monoclinic hafnium(IV) oxide [P21/c], S atom occupying an O lattice site, charge -1, spin 1/2, on the O site with 3 Hf at a mean 2.08 Å, about C1 symmetry, nucleus: Hf with 7 O at 2.05 to 2.24 Å, 3.49 Å from the atom with the most spin by HSE06 hybrid DFT (remark: hardly checked against measurements for such a metal; the orbital term is left out, and may be large; the isotropic part lacks core polarization) -> smallest-magnitude principal value of the ¹⁷⁷Hf hyperfine tensor 6.38 MHz, intermediate-magnitude principal value of the ¹⁷⁷Hf hyperfine tensor 7.19 MHz, ¹⁷⁷Hf A-tensor eigenvalue of largest magnitude 7.64 MHz